{"formula": "orthorhombic C1 Nb3 Si1", "sg": "Cmcm", "xc": "DFT-r2SCAN", "resistivity temperature coefficient α at 300 K [% per K]": 0.41, "resistivity ρ at T = 77 K [μΩ cm]": 4.3, "8 nm wire resistivity at 300 K along the best of three axes [μΩ cm]": 34, "current-weighted MFP at 300 K [nm]": 4.6, "τ_Drude (300 K) [fs]": 9.3, "electronic thermal conductivity LσT at 300 K (Wiedemann–Franz) [W m⁻¹ K⁻¹]": 19}
{"formula": "orthorhombic Nd1 Re4 Si2", "sg": "Pnnm", "xc": "DFT-PBEsol", "resistivity temperature coefficient α at 300 K [% per K]": 0.36, "resistivity ρ at T = 77 K [μΩ cm]": 10, "8 nm wire resistivity at 300 K along the best of three axes [μΩ cm]": 31, "current-weighted MFP at 300 K [nm]": 3.7, "τ_Drude (300 K) [fs]": 11, "electronic thermal conductivity LσT at 300 K (Wiedemann–Franz) [W m⁻¹ K⁻¹]": 11}
{"formula": "monoclinic Ru2 Y5", "sg": "C2/c", "xc": "DFT-r2SCAN", "resistivity temperature coefficient α at 300 K [% per K]": 0.35, "resistivity ρ at T = 77 K [μΩ cm]": 34, "8 nm wire resistivity at 300 K along the best of three axes [μΩ cm]": 170, "current-weighted MFP at 300 K [nm]": 2.1, "τ_Drude (300 K) [fs]": 8.4, "electronic thermal conductivity LσT at 300 K (Wiedemann–Franz) [W m⁻¹ K⁻¹]": 4.2}
{"formula": "trigonal N1 Ta2", "sg": "P-31m", "xc": "PBEsol + SOC", "resistivity temperature coefficient α at 300 K [% per K]": 0.37, "resistivity ρ at T = 77 K [μΩ cm]": 4.7, "8 nm wire resistivity at 300 K along the best of three axes [μΩ cm]": 28, "current-weighted MFP at 300 K [nm]": 5.7, "τ_Drude (300 K) [fs]": 11, "electronic thermal conductivity LσT at 300 K (Wiedemann–Franz) [W m⁻¹ K⁻¹]": 25}